Simulation summary

compound & system & theory & remark & result \\
\hline
rs-Al$_{0.75}$Sc$_{0.25}$N doped with 18.8 cat.% Mg and compensated by V_N on 6.25% of the N sites & zero stress, one Al$_{27}$Sc$_{12}$Mg$_9$N$_{45}$ special quasirandom structure (SQS) & r²SCAN+rVV10 & - & crystal volume per cation-sublattice site 18.99 Å3 \\
vacancy-compensated Sc-doped Pca2₁ ZrO$_2$, Sc on 6.25% of cation sites and vacancies on 1.56% of O sites & (111) epitaxial film, +2% biaxial strain, alloy modeled by one Zr$_{30}$Sc$_2$O$_{63}$ SQS & r²SCAN+rVV10 & - & crystal volume per cation-sublattice site 34.63 Å3; d$_{polar}$, anion average, referenced to fluorite sites 0.242 angstrom; in-plane film stress, averaged over the two in-plane directions (tensile > 0) 5.8 GPa \\
Mg-substituted ZnO in the rocksalt structure (Mg cation-site fraction 25%) & zero stress, one Zn$_{36}$Mg$_{12}$O$_{48}$ special quasirandom structure (SQS) & r²SCAN+rVV10 & - & crystal volume per cation-sublattice site 19.06 Å3 \\
non-polar orthorhombic HfO$_2$ (space group Pbcn) doped with 3.12 cat.% Sr and charge-balanced by oxygen vacancies on 1.56% of oxygen sites & polar-phase (001) in-plane lattice, ε$_∥$ = -1%, this phase in its lowest-energy epitaxial orientation, single quasirandom Hf$_{31}$SrO$_{63}$ supercell & r²SCAN+rVV10 & - & crystal volume per cation-sublattice site 36.24 Å3; in-plane film stress, averaged over the two in-plane directions (tensile > 0) 0.6 GPa \\
Sc-doped wurtzite AlN with Sc on 45.8% of cation sites & stress-free, one Al$_{26}$Sc$_{22}$N$_{48}$ SQS, most favourable unconstrained ferroelectric reversal path identified in a cell of 48 f.u. & r²SCAN+rVV10 & the saddle is unconfirmed & average volume per cation in the transition-state structure 22.90 Å3; saddle-point c/a ratio 1.282; theoretical band gap (at the transition state) 1.69 eV \\
polar orthorhombic (Pca21) Hf0.5Zr0.5O2 with Gd on 6.25% of the cation sites, Ce on 3.12% of the cation sites and compensating vacancies on 1.56% of the O sites & stress-free, one quasi-random Zr15Hf14Gd2CeO63 cell, uniform polarization reversal through the tetragonal structure & r²SCAN+rVV10 & 4f levels left out & average volume per cation in the transition-state structure 34.15 Å3; theoretical band gap (at the transition state) 2.47 eV \\
zinc blende AlN with In on 8.33% of the cation sites & stress-free, one quasi-random Al44In4N48 cell & r²SCAN+rVV10 & - & crystal volume per cation-sublattice site 21.51 Å3 \\
tetragonal (P42/nmc) Hf$_{0.5}$Zr$_{0.5}$O$_2$ doped with 6.25 at.% Ge (cation basis) & polar-phase (111) in-plane lattice, ε$_∥$ = +3%, this phase in its lowest-energy epitaxial orientation, single quasirandom Hf$_{15}$Zr$_{15}$Ge$_2$O$_{64}$ supercell & r²SCAN+rVV10 & the tetragonal cell is distorted, and is tetragonal only on average & crystal volume per cation-sublattice site 34.16 Å3; in-plane film stress, averaged over the two in-plane directions (tensile > 0) 4.7 GPa \\